1. trimolybdenum silicide (No. 223), Cr3Si-type, uniaxial tension along [111], other stress components relaxed: r2SCAN relative change in volume ΔV/V_0 under 15% tensile strain 6.3 %, relative change in volume ΔV/V_0 under 17.5% tensile strain 7.3 %, relative change in volume ΔV/V_0 under 20% tensile strain 8.1 %, relative change in volume ΔV/V_0 under 22.5% tensile strain 8.8 %, relative change in volume ΔV/V_0 under 25% tensile strain 9.3 %
2. (001)Si/SiO2 structure (model no. 2), Si atom (bonded to 1 H at 1.50 Å, 2 O at 1.64 Å and 1 Si at 2.28 Å; bonded to the added H; 0.5 Å into the amorphous SiO2 from the interface) at interstitial H (charge 0; spin moment 1 μB; 0.1 Å into the Si from the interface) in a stack: HSE06 ΔSCF (remark: atoms' shifts narrowly missed their lab check; one small model of the interface; the mean of any spin-split line; the frozen core made Si's shifts 12% too large in test molecules) Si 2p chemical shift relative to the same atom in the absence of the defect -0.09 eV